First-principles data

When La2AuGe [P4/mmm, tetragonal] is calculated with OFR2, the D(E) averaged from about 0.2 eV below to about 0.2 eV above EF is 0.926 states/eV per atom and the average band velocity magnitude at EF is 3.361 10⁵ m/s.